Task: estimate the HSE result for In_Sn (site 2 of 3) in PtS3Se5Sn3 [P3m1] (1 in 9) (remark: doubtful: it includes the strain energy of another functional's geometry).
Answer: substitution energy 0.54 eV

Q: What does HSEsol give for a neutral O vacancy (next to 1 Rh and 2 Ta) in RhTaO4 [P2/c] (48-atom cell)?
A: The calculated widest gap near the Fermi level is 1.378 eV and the calculated gap between filled and empty levels is 1.378 eV.

Task: estimate the r²SCAN result for As_Si in Si2Ti2V [P4/mbm] (1 in 12).
Answer: density of states within about 0.4 eV of the Fermi level 0.538 states/eV per atom

Task: estimate the LDA result for a (010)-oriented surface of BrHORb2 [P21/m] (4.4 Å film) (remark: doubtful: it includes the strain energy of another functional's geometry).
Answer: surface energy 0.25 J/m2

Q: What does r²SCAN+SOC give for Cd substituting for In (next to 3 Cu, 3 In and 8 Ni) in Ni5Cu3In4 [P3m1] (1 in 12)?
A: The density of states within about 0.4 eV of the Fermi level is 0.539 states/eV per atom.

Q: What does r²SCAN give for a (100)-oriented surface of Ag3CoCu2 [C2/m] (12.3 Å film)?
A: The surface energy is 1.30 J/m2.

Q: What does r²SCAN+SOC give for Hf_i[0] in Hf3Mg3Zr [P63/m] (28-atom cell)?
A: The density of states within about 0.4 eV of the Fermi level is 0.716 states/eV per atom.

Q: What does r²SCAN+SOC give for Y substituting for Zr in Zr4PtGa [I422] (1 in 16) (remark: doubtful: it includes the strain energy of another functional's geometry)?
A: The substitution energy is 0.43 eV.

Q: What does r²SCAN give for Co2Pt4CuAl [Cm]?
A: The shortest distance between two atoms is 2.573 Å.

Task: estimate the MACE-MPA-0 (machine-learned potential) result for Pb_Ga (site 2 of 2) in CaGa4O7 [C2/c] (1 in 8).
Answer: substitution energy 3.38 eV

Task: estimate the r²SCAN result for Pb substituting for Mg in MgRh2Bi4 [R-3m] (1 in 4).
Answer: density of states within about 0.4 eV of the Fermi level 0.473 states/eV per atom

Task: estimate the r²SCAN+SOC result for a (010)-oriented surface of HfN2Zr3 [Amm2] (7.6 Å film).
Answer: density of states within about 0.2 eV of the Fermi level 0.590 states/eV per atom